DFT results

AgCuAl2Se4 in I-42m by DFT-r2SCAN -> formation energy per atom -0.71 eV atom⁻¹
Mg2ScSn intermetallic in P4/mmm, external pressure of 2 GPa by WC -> density of states within about 0.2 eV of the Fermi energy 0.375 states/eV per atom, mean carrier speed at the Fermi energy 6.351 10⁵ m/s
TaNb2Mo5 intermetallic in I4/mmm by DFT-PBEsol -> average volume per atom 16.1 Å3/atom
magnesium gallium nitride Mg3GaN3 in P4/mmm by TPSS -> average volume per atom 12.0 Å3/atom
ZrW3Ge2 in I4mm by PET-MAD-S 1.6 (machine-learned potential) (remark: doubtful: it relaxed to a cell whose proportions differ from the given one's by over 8%) -> average volume per atom 16.6 Å3/atom
AlIn2N2Sb in P3m1 by DFT-PBEsol -> average volume per atom 18.6 Å3/atom
MnIr3 intermetallic in P4/mmm by LDA (VWN) (remark: not the ground state) -> density of states within about 0.4 eV of the Fermi energy 1.027 states/eV per atom, maximum spin magnetic moment on a single atom 2.034 Bohr magnetons
cesium gold selenide CsAu3Se2 in P-3m1 by r²SCAN50 -> calculated energy gap 5.36 eV
Ca5STe4 in I-4m2 by PET-OMAD-S (machine-learned potential) -> average volume per atom 37.2 Å3/atom
hafnium gallium carbide Hf5Ga2C3 in R-3m, external pressure of 8 GPa by PET-OMAD-S (machine-learned potential) -> average volume per atom 14.5 Å3/atom
cadmium zirconium oxide CdZrO3 in Pnma by DFT-PBEsol -> Debye temperature from elastic constants 473.5 K
GeO8Ti2Zr in Cmmm by DFT-HSE06 -> calculated energy gap 3.58 eV
AgNa2LaI6 in R3 by WC (remark: doubtful) -> hole effective mass (harmonic mean over directions) 2.100 m0
AsB2P in I-42d by PET-OMAD-S (machine-learned potential) -> formation energy per atom -0.23 eV atom⁻¹
hafnon (HfO4Si), +1.5% biaxial strain parallel to (001) by HSE06+BSE -> electron–hole binding energy of the lowest direct excitonic state 1.069 eV, lowest bright exciton energy 6.319 eV, refractive index at λ = 589 nm from the Bethe–Salpeter equation 2.018
MgHg2Se2Te in Cm by DFT-r2SCAN (remark: doubtful) -> hole effective mass (harmonic mean over directions) 0.142 m0
TaAgZn2 intermetallic in P4mm by DFT-HSE06 -> average volume per atom 16.0 Å3/atom
HfPdZn2 intermetallic in F-43m by DFT-HSE06 -> formation energy per atom -0.48 eV atom⁻¹
MgPd5 intermetallic in Cmmm, -1.2% biaxial strain parallel to (001) by EAM (force field) (remark: without LO-TO splitting) -> maximum zone-center phonon frequency (no LO-TO splitting) 346 1/cm
CoO2Pt delafossite by HISS (remark: without LO-TO splitting) -> maximum zone-center phonon frequency (no LO-TO splitting) 813 1/cm; vs measured: highest zone-centre phonon 728 cm⁻¹ (delafossite, A1g, highest of Raman-active modes only, Raman scattering)
As3Cd4Cu4P in I4mm by DFT-r2SCAN -> average volume per atom 17.5 Å3/atom
Sc2AuCu intermetallic in Fm-3m by SCAN -> density of states within about 0.2 eV of the Fermi energy 0.578 states/eV per atom, mean carrier speed at the Fermi energy 5.135 10⁵ m/s
strontium gold phosphide Sr2AuP in Fm-3m by PBEsol0 -> calculated E_g^dir 1.794 eV
O5SW2 in P4mm by DFT (LDA) (remark: doubtful: it includes the strain energy of another functional's geometry) -> formation energy referenced to the P4/nmm phases of WO3 and WS3 60.19 meV/atom